First-principles data

formula & symmetry & method & result \\
\hline
tetragonal CaPtZnAl2 & No. 107 & vdW-DF-C09 & formation energy -0.6 eV per atom \\
tetragonal CdSnSb2 & No. 122 & PET-OMAD-S (machine-learned potential) & lowest optical phonon at the zone centre (negative if imaginary) 44.32 cm⁻¹ \\